gaseous NbF5(C2H4)⁺, doublet, in loosely held pieces, cation of: (ethylene)pentafluoroniobium by ωB97X-D3(BJ) (remark: DFT may falsely share the charge between the ion's pieces) → shortest d(Nb–F) 1.815 Å, shortest d(Nb–C) 3.922 Å
gaseous NbF4(NEt2) by PBE0-D3(BJ) → shortest Nb-F bond length (center to ligand) 1.863 Å, r_max(Nb–F), central atom to ligand 1.886 Å, coordination bond length Nb-N, central atom to ligand 1.903 Å, intrinsic atomic orbital charge on the central Nb 2.02 e, Bader charge of the central Nb atom 2.95 e